Computed values

According to RPBE, B_1 on Mo(100) (remark: the same calculation in r2SCAN+rVV10 missed its lab check on barriers) has a lowest hopping diffusion barrier of 1.715 eV.

According to PBEsol, a single Au atom adsorbed on Cu(111) at a biaxial strain of −3% (remark: not checked against measurements) has a lowest hopping diffusion barrier of 0.040 eV.

According to RPBE, a single Co adatom on Al(110) (remark: the same calculation in r2SCAN+rVV10 missed its lab check on barriers; the adatom is metastable, as it's lower once it enters or rearranges the surface) has a lowest hopping diffusion barrier of 0.692 eV, a hopping diffusion barrier along the second easiest direction of 1.449 eV and a surface exchange barrier of 0.413 eV.